Within r²SCAN, SrIr2In2 (space group P21/m) is found to have a density of states at the Fermi energy of 0.49 per eV per atom.
Ti4Pt2Cu3 (space group P-3m1) was studied in r²SCAN, where its density of states at the Fermi energy equals 0.74 per eV per atom.
La5Pt2O12 (space group C2/m) was studied in r²SCAN, where its density of states at the Fermi energy equals 0.30 per eV per atom.
Within r²SCAN, Ce3Pt4 (space group R-3) is found to have a density of states at the Fermi energy of 1.30 per eV per atom.
Within r²SCAN, Hf3Fe4P4 (space group Immm) is found to have a density of states at the Fermi energy of 0.58 per eV per atom.
Within r²SCAN, Ca3Mg7Al2 (space group R-3m) is found to have a density of states at the Fermi energy of 0.50 per eV per atom.
MnNi2Rh (space group P4/mmm) was studied in r²SCAN, where its density of states at the Fermi energy equals 1.01 per eV per atom.
CaRh2Al3 (space group Cmcm) was studied in r²SCAN, where its density of states at the Fermi energy equals 0.38 per eV per atom.
Within r2SCAN+U, Ti3NbO8 (space group P2/m) is found to have a density of states at the Fermi energy of 0.32 per eV per atom.
Within r²SCAN, BaCaAuSi3 (space group Fmmm) is found to have a density of states at the Fermi energy of 0.18 per eV per atom.
TiGaAl (space group I41/amd) was studied in r²SCAN, where its density of states at the Fermi energy equals 0.29 per eV per atom.
Within r²SCAN, YZnAl (space group C2/m) is found to have a density of states at the Fermi energy of 0.45 per eV per atom.
Within r²SCAN, Sc5ZrAg4 (space group P4/mmm) is found to have a density of states at the Fermi energy of 0.81 per eV per atom.
Within r²SCAN, Hf3Fe (space group Immm) is found to have a density of states at the Fermi energy of 0.66 per eV per atom.
Ca3Ir2Si3 (space group Pnma) was studied in r²SCAN, where its density of states at the Fermi energy equals 0.54 per eV per atom.
Hf3Ru4Ga (space group R-3m) was studied in r²SCAN, where its density of states at the Fermi energy equals 0.43 per eV per atom.